Relaxed structures from a DFT study of interstitial H near the interface of amorphous SiO2 on β-Ga2O3(010)

They can include metastable forms and reference structures, such as a clean host or a free molecule. Learned potentials proposed many of the starting structures, and made any amorphous part.

A periodic cell (Ga128HO352Si80, net moment 1 μB), relaxed in HSE06:
561
Lattice="9.5114 11.2917 0 -14.9839 11.2917 0 0 0 24.9266" pbc="T T T"
O 1.049 3.237 0.058
O -1.499 14.393 0.133
O -2.27 2.749 0.381
O -3.539 5.122 0.382
O -5.03 14.004 0.444
O -6.219 16.403 0.351
Ga -0.014 4.669 0.492
O -4.522 10.475 0.531
O 7.642 10.495 0.51
Ga -8.237 16.387 0.546
Ga -5.206 18.018 0.487
Ga -5.505 5.16 0.554
Ga -2.435 6.671 0.619
Ga -2.504 15.829 0.584
Ga -10.895 12.239 0.668
Ga 1.389 12.172 0.667
O -7.643 7.035 0.79
O 4.585 7.018 0.765
O -3.804 8.028 0.823
O -8.264 9.605 0.81
O 4.015 9.61 0.8
O -8.861 12.627 0.818
O 3.422 12.672 0.779
O -9.68 15.424 0.798
O 2.605 15.423 0.773
O -6.568 19.357 0.779
O 1.063 6.126 0.904
O -1.61 17.394 0.899
O 0.4 8.795 0.957
Ga -6.671 10.357 0.995
Ga 5.598 10.38 0.989
Ga -14.43 11.275 1.015
O -0.523 11.942 1.026
O -12.802 12.046 1
O -2.243 20.085 0.98
Ga -2.184 11.242 1.056
Ga 2.836 6.417 1.189
Ga 0.141 17.729 1.22
O -4.243 18.106 2.058
O -0.758 4.124 2.242
O -1.512 6.869 2.192
Ga 0.402 7.486 2.232
Ga -9.352 9.569 2.232
Ga 2.937 9.561 2.226
O -2.241 9.813 2.233
O -3.451 15.429 2.175
Ga -2.334 18.751 2.215
O -4.974 21.121 2.182
O -0.01 1.212 2.332
O -5.334 5.93 2.306
O 1.819 10.977 2.334
O -2.732 12.505 2.333
Ga -10.529 15.144 2.306
Ga 1.747 15.132 2.282
O -8.06 17.206 2.279
Ga -2.495 3.424 2.43
Ga -6.597 7.241 2.418
Ga 5.648 7.224 2.378
O 6.345 8.943 2.352
O -5.901 8.956 2.356
O -10.479 10.97 2.36
Ga -7.888 12.843 2.399
Ga 4.373 12.849 2.375
O -11.207 13.436 2.371
O 1.057 13.429 2.35
O -7.138 14.527 2.38
O 5.121 14.536 2.373
Ga -5.227 14.709 2.396
O 3.168 5.168 2.49
O -9.821 7.736 2.503
O 2.417 7.744 2.473
Ga -3.97 9.086 2.521
O -6.623 11.493 2.494
O 5.628 11.496 2.498
Ga -13.107 13.09 2.496
Ga -0.831 13.074 2.464
O 0.465 16.453 2.492
Ga -6.708 20.387 2.482
Ga -1.074 9.951 3.734
Ga -2.452 15.606 3.741
O -5.737 16.128 3.735
Ga -5.103 17.872 3.708
Ga -3.824 21.247 3.703
Ga -1.025 0.912 3.803
Ga 0.275 4.328 3.757
Ga -5.012 4.59 3.778
O -3.031 4.842 3.791
Ga -2.392 6.581 3.798
O 0.068 8.541 3.817
O -8.289 9.663 3.836
O 3.968 9.653 3.837
Ga -3.749 12.199 3.801
O -4.96 13.567 3.836
O -1.191 14.28 3.839
Ga -7.745 15.88 3.756
O -1.859 17.358 3.836
O -2.714 19.805 3.783
O -2.256 2.261 3.865
O 1.537 2.998 3.87
O 0.883 6.076 3.868
O -7.528 6.967 3.943
O 4.724 6.955 3.914
O -3.668 7.904 3.904
Ga -6.468 10.243 3.948
Ga 5.788 10.232 3.938
O -4.43 10.459 3.884
O 7.825 10.452 3.867
O -12.712 11.711 3.893
O -0.444 11.708 3.891
Ga -10.681 11.991 3.885
Ga 1.585 11.99 3.871
O -8.863 12.617 3.92
O 3.397 12.625 3.902
O -9.57 15.302 3.891
O 2.68 15.3 3.884
O -6.363 19.202 3.852
Ga 2.871 6.341 4.002
Ga 0.137 17.633 4.008
O -0.699 4.066 5.305
O -2.05 9.727 5.319
O -2.772 12.395 5.35
Ga -0.939 13.013 5.343
O -7.225 14.501 5.346
O -3.425 15.349 5.282
O -7.966 17.011 5.336
O -4.189 18.026 5.298
Ga -2.368 18.66 5.349
O -4.785 21.023 5.297
O -0.048 1.106 5.355
Ga -2.53 3.459 5.375
O -5.248 5.718 5.361
O -1.449 6.754 5.356
Ga 5.778 7.066 5.424
Ga 0.383 7.371 5.368
O -9.899 7.643 5.408
O 2.367 7.641 5.416
O -5.908 8.861 5.388
O 6.352 8.851 5.369
Ga -3.896 9.124 5.412
Ga -9.27 9.404 5.358
Ga 2.985 9.403 5.358
O -10.507 10.757 5.397
O 1.757 10.763 5.385
Ga -7.855 12.76 5.44
Ga 4.399 12.754 5.429
Ga -13.201 13.017 5.36
O -11.216 13.288 5.383
O 1.039 13.29 5.373
O 5.012 14.502 5.365
Ga -5.259 14.749 5.354
Ga -10.583 15.054 5.421
Ga 1.667 15.056 5.417
Ga -6.624 20.41 5.381
O 3.164 5.126 5.452
Ga -6.473 7.073 5.453
O -6.653 11.377 5.461
O 5.596 11.367 5.454
O 0.423 16.417 5.452
O -2.278 2.21 6.829
O 1.544 2.89 6.843
Ga 0.325 4.257 6.813
O -3.024 4.74 6.835
O -5.003 13.501 6.81
O -1.186 14.18 6.825
Ga -2.407 15.543 6.798
O -5.751 16.027 6.807
Ga -5.203 17.803 6.826
O -6.397 19.195 6.832
Ga -1.049 0.867 6.871
Ga -5.027 4.498 6.87
O 0.909 6.008 6.903
Ga -2.47 6.513 6.872
O -3.671 7.901 6.86
O 0.134 8.492 6.924
O -8.299 9.564 6.919
O 3.957 9.562 6.918
Ga -1.052 9.879 6.869
Ga -6.447 10.132 6.919
Ga 5.808 10.13 6.912
O -4.413 10.408 6.889
O 7.837 10.406 6.877
O -12.69 11.659 6.899
O -0.434 11.656 6.895
Ga -10.716 11.912 6.922
Ga 1.539 11.912 6.914
Ga -3.777 12.156 6.864
O -8.901 12.504 6.929
O 3.351 12.505 6.921
Ga -7.753 15.793 6.851
O -1.834 17.298 6.886
O -2.62 19.777 6.903
Ga -3.795 21.175 6.85
Ga 2.926 6.278 6.979
O -7.472 6.866 6.974
O 4.791 6.861 6.955
O -9.6 15.215 6.972
O 2.635 15.217 6.977
Ga 0.178 17.568 6.982
Ga -2.501 3.335 8.331
O -0.67 3.961 8.319
Ga -13.204 12.98 8.299
Ga -0.952 12.982 8.286
O -7.234 14.375 8.318
O 5.003 14.378 8.333
Ga -5.23 14.622 8.316
O -3.4 15.245 8.304
Ga -6.645 20.378 8.342
O -0.016 0.989 8.389
O -5.155 5.679 8.393
O -1.487 6.64 8.421
Ga 0.364 7.241 8.444
O -9.909 7.589 8.423
O 2.355 7.589 8.428
O -5.925 8.819 8.406
O 6.33 8.82 8.394
Ga -3.913 9.086 8.363
O -2.055 9.631 8.399
O -6.688 11.329 8.426
O 5.562 11.329 8.421
O -2.744 12.276 8.382
O -7.874 16.971 8.374
O -4.229 17.927 8.385
Ga -2.386 18.533 8.429
O -4.792 20.929 8.384
O 3.157 5.081 8.467
Ga -6.426 7.006 8.511
Ga 5.834 7.005 8.491
Ga -9.303 9.353 8.458
Ga 2.952 9.354 8.456
O -10.519 10.737 8.484
O 1.736 10.738 8.478
Ga -7.934 12.667 8.479
Ga 4.313 12.665 8.475
O -11.226 13.282 8.472
O 1.02 13.281 8.468
O 0.405 16.37 8.469
Ga -10.534 15.07 8.602
Ga 1.703 15.071 8.606
O -5.649 15.852 9.743
O -2.149 2.096 9.836
O 1.437 2.752 9.823
O -2.926 4.563 9.759
O -3.731 7.797 9.774
O -4.877 13.383 9.824
O -1.301 14.04 9.813
Ga -2.454 15.459 9.842
O -6.462 19.092 9.753
Ga -0.979 0.738 9.943
Ga 0.286 4.173 9.851
Ga -4.884 4.357 9.877
O 0.902 5.889 9.932
Ga -2.536 6.383 9.908
Ga -6.459 10.134 9.865
Ga 5.792 10.135 9.86
O -4.435 10.357 9.866
O 7.813 10.358 9.861
Ga -3.708 12.025 9.935
Ga -7.601 15.648 9.862
O -1.85 17.18 9.925
Ga -5.268 17.677 9.882
Ga -3.819 20.991 9.946
Ga 2.9 6.287 9.974
O -7.469 6.876 9.997
O 4.797 6.875 9.983
O -0.051 8.222 10.034
O -8.316 9.597 9.983
O 3.937 9.6 9.983
Ga -1.079 9.693 9.959
O -12.711 11.47 9.977
O -0.46 11.463 9.979
Ga -10.787 11.985 9.965
Ga 1.462 11.983 9.96
O -8.965 12.492 10.004
O 3.283 12.491 10.002
Ga 0.147 17.576 9.975
O -2.807 19.509 10.021
O -9.446 15.403 10.06
O 2.783 15.401 10.071
O -7.11 14.374 11.211
O 5.126 14.38 11.227
Ga -2.517 3.186 11.306
O 3.505 5.048 11.335
O -9.875 7.541 11.326
O 2.391 7.541 11.332
Ga -4.122 8.735 11.318
Ga -13.219 12.91 11.271
Ga -0.971 12.907 11.262
Ga -5.245 14.467 11.3
O 0.748 16.338 11.339
Ga -9.656 17.022 11.338
Ga -6.856 20.032 11.297
O -0.641 3.811 11.432
Ga -6.946 5.735 11.359
O -5.015 5.71 11.383
O -2.353 9.571 11.4
O 0.867 13.149 11.405
O -11.381 13.151 11.413
O -3.377 15.094 11.426
O -7.722 16.997 11.367
O -5.088 20.87 11.388
O -5.934 9.16 11.506
O 6.315 9.164 11.5
O -6.829 11.405 11.485
O 5.418 11.41 11.485
O 0.059 0.809 11.601
Ga -9.189 9.193 11.588
Ga 3.066 9.198 11.59
O -2.676 12.097 11.595
Ga -7.992 12.843 11.551
Ga 4.249 12.843 11.553
Ga -2.158 18.431 11.648
O -2.4 6.155 11.709
Ga 0.598 7.145 11.656
O -5.117 17.457 11.686
O -10.641 10.351 11.839
O 1.611 10.352 11.842
Ga -11.533 14.794 12.185
Ga 0.712 14.788 12.182
Si -3.841 6.224 12.477
Si -2.26 10.756 12.503
O -1.092 14.427 12.544
Si -6.554 17.523 12.462
Si -4.995 22.046 12.501
O 1.646 3.143 12.552
Si -6.689 10.169 12.576
Si 5.565 10.172 12.573
O -0.058 8.474 12.728
O -2.805 19.764 12.72
Si 0.303 4.116 12.781
O 0.607 5.661 12.766
O -4.122 7.75 12.844
Si -2.433 15.4 12.776
O -2.134 16.947 12.76
O -6.845 19.048 12.822
O -2.423 2.314 12.899
O -12.964 11.048 12.875
O -0.717 11.048 12.876
O -5.162 13.605 12.901
O -8.088 9.545 12.978
O 4.166 9.549 12.98
Si -11.722 9.918 12.994
Si 0.53 9.923 12.998
O -9.05 12.842 12.986
O 3.178 12.842 12.98
O -7.156 6.247 13.119
O 5.145 6.254 13.094
O -3.221 10.437 13.715
O -10.359 15.044 13.704
O 1.863 15.035 13.719
O -5.951 21.717 13.715
O -3.765 5.253 13.755
O -5.817 10.651 13.819
O 6.439 10.653 13.815
O -6.472 16.571 13.758
O -0.383 3.465 14.083
O -3.113 14.745 14.078
Si -9.231 13.836 14.191
Si 2.991 13.821 14.196
Si -1.716 2.562 14.307
Si -4.455 13.854 14.309
Si -10.398 16.687 14.287
Si 1.811 16.674 14.317
O -11.226 9.962 14.532
O 1.022 9.976 14.537
O 4.336 14.545 14.617
O -7.888 14.572 14.597
O 3.036 5.559 14.74
Si -4.471 10.878 14.667
Si 7.785 10.878 14.663
O 0.269 16.827 14.804
O -1.438 1.126 15.02
Si -3.962 4.248 14.991
O -4.193 12.418 15.032
Si -6.681 15.565 14.993
O -2.653 3.395 15.317
O -5.375 14.706 15.318
O -9.901 13.101 15.434
O 2.31 13.074 15.427
O -6.728 5.426 15.573
O 1.303 7.48 15.575
O -9.442 16.732 15.555
O -1.452 18.767 15.613
Si -11.027 9.091 15.874
Si 1.225 9.089 15.867
Si 2.369 6.329 16.013
O -4.586 9.938 15.958
O 7.665 9.952 15.963
Si -0.4 17.611 16.072
O -4.303 5.025 16.351
O -5.244 7.419 16.408
O -7.031 16.328 16.363
O -7.972 18.73 16.414
O -9.622 9.545 16.526
O 2.623 9.543 16.531
O -7.097 9.264 16.6
O 5.151 9.28 16.602
Si -5.623 5.887 16.651
O -8.656 7.107 16.741
O 3.618 7.113 16.693
Si -8.352 17.198 16.65
Si -5.534 8.943 16.803
Si 6.714 8.962 16.81
O 1.717 5.239 17.039
O -12.149 9.441 16.984
O 0.099 9.411 16.982
O -11.867 12.758 17.04
O 0.329 12.765 17.036
Si -10.35 13.294 16.956
Si 1.859 13.261 16.951
O -1.076 16.539 17.108
Si -8.459 8.657 17.187
Si 3.794 8.653 17.177
O 1.978 14.815 17.397
O -10.281 14.853 17.389
O 2.764 12.394 17.969
O -9.404 12.471 17.974
O -1.739 1.933 18.248
O -6.126 5.56 18.157
O -8.881 16.888 18.152
O 0.806 1.826 18.262
O -1.935 13.119 18.333
O -5.288 9.073 18.374
O 6.944 9.104 18.381
Si -12.65 12.663 18.447
O 5.212 13.078 18.399
O -4.466 13.292 18.401
O -0.518 5.307 18.466
Si 1.094 5.43 18.541
O 8.873 10.849 18.528
O -3.405 10.861 18.525
Si -0.41 12.641 18.465
Si -12.305 9.649 18.583
Si -0.045 9.623 18.582
O -7.01 13.274 18.552
Si -1.611 16.722 18.649
Si -9.724 15.629 18.711
Si 2.582 15.566 18.714
O -3.219 16.614 18.747
O -8.571 8.628 18.806
O 3.671 8.576 18.794
Si -0.497 1.131 18.878
O -2.914 4.142 18.907
O 1.542 6.927 18.918
Si -3.234 12.417 18.948
Si -3.015 2.533 19.022
O -0.464 11.123 18.952
O -12.693 11.156 18.965
O -1.126 18.213 18.981
O -3.972 19.948 19.026
O -1.191 8.605 19.052
Si 3.77 12.926 19.12
Si -8.48 13.036 19.178
Si -5.697 13.879 19.257
O 1.3 9.394 19.446
Si -4.378 9.883 19.392
Si 7.851 9.923 19.397
O -5.525 15.476 19.366
Si -1.755 5.103 19.488
O -10.967 9.393 19.45
O -11.896 13.62 19.496
O 0.384 13.567 19.514
O 3.433 14.463 19.538
Si -9.906 8.193 19.623
Si 2.322 8.156 19.599
O -8.918 14.544 19.599
O 1.579 4.424 19.725
O 1.429 16.017 19.739
O -10.915 16.102 19.685
O -1.074 15.695 19.787
O -2.453 6.496 19.864
Si -4.383 16.501 19.865
O -5.134 17.894 20.087
Si -2.158 8.037 20.186
Si -4.888 19.464 20.245
Si 2.963 3.755 20.259
O -3.544 8.823 20.252
Si 0.293 14.988 20.293
O -6.326 20.159 20.283
O -5.284 10.743 20.408
O 6.94 10.834 20.367
O 3.696 11.941 20.384
O -8.569 12.025 20.419
O -0.593 1.201 20.508
O -3.292 12.399 20.581
O 6.514 13.432 20.601
O -1.124 4.464 20.834
O -5.698 13.315 20.776
O -9.593 7.823 21.147
O 2.614 7.759 21.122
Si 7.423 12.192 21.135
Si -4.774 12.064 21.222
O -3.693 16.122 21.295
O -1.487 8.219 21.642
O -4.177 19.863 21.634
Si 3.01 11.615 21.821
Si -9.266 11.692 21.846
O 1.503 12.18 21.827
O -10.772 12.257 21.843
O -11.796 14.721 21.826
O 0.504 14.651 21.858
O 3.205 10.044 22.128
O -9.062 10.122 22.148
Si -1.016 4.225 22.395
Si 2.877 8.517 22.522
Si -9.383 8.596 22.543
O 7.278 12.022 22.683
O -0.34 2.83 22.781
O -4.854 11.798 22.762
Si -11.581 13.348 22.76
Si 0.71 13.263 22.762
O -2.966 14.148 22.85
Si -3.85 15.492 22.756
O 3.822 12.432 22.946
O -5.432 15.115 22.945
O -2.52 4.218 23.026
O -8.445 12.492 22.977
O -0.814 12.718 22.973
O -13.105 12.808 22.971
O -0.091 5.337 23.157
O 4.136 7.702 23.184
O -8.129 7.789 23.235
Si -1.832 8.556 23.167
Si -4.61 19.998 23.168
H -0.559 6.18 23.35
O -3.378 9.104 23.376
O -6.152 20.59 23.355
O -10.696 8.439 23.469
O 1.593 8.364 23.493
Si 0.706 2.167 23.829
O -0.791 9.624 23.753
O -4.641 18.556 23.835
Si -1.949 13.392 23.859
O -3.581 20.993 23.907
O -1.721 7.163 23.975
O -5.861 6.295 24.052
O -3.558 16.299 24.124
O -8.587 17.531 24.057
Si 5.315 7.401 24.215
Si -6.94 7.453 24.239
O -10.936 13.541 24.196
O 1.348 13.471 24.197
O 4.883 14.4 24.211
O 6.247 8.777 24.288
Si -3.174 3.782 24.411
O -5.99 8.82 24.357
Si 0.711 9.399 24.441
Ga 7.467 12.265 24.433
Si -7.943 12.84 24.423
Si 4.336 12.857 24.369
O -7.453 14.407 24.385
Si -5.953 15.007 24.444
O -0.162 0.901 24.487
Si -11.545 9.447 24.468
O 1.536 10.745 24.458
O -10.73 10.8 24.479
Ga -4.758 12.228 24.48
O -2.864 12.176 24.524
Si -4.391 9.054 24.609
Si -7.165 20.382 24.568
O -6.621 11.91 24.773
O 5.633 11.924 24.767
